hydroxylated (101) face of α-cristobalite SiO2 with 4.9 OH nm⁻² present as single silanols, band of the Hf-O stretch of OH bonded to Hf (mixed with the motion of the slab's own bonds; the highest in wavenumber of 3 such; one mode per cell) at the reacting site before the step Hf-O-H* + ZnEt2 → Hf-O-ZnEt* + C2H6 (earlier: HfCl4 binds at O-H and loses Cl as HCl, then H2O replaces the grafted group's Cl with OH, releasing HCl (three times)), cell covering 1.6 square nanometres by GGA-PBEsol => average length of the stretching bonds 1.915 Å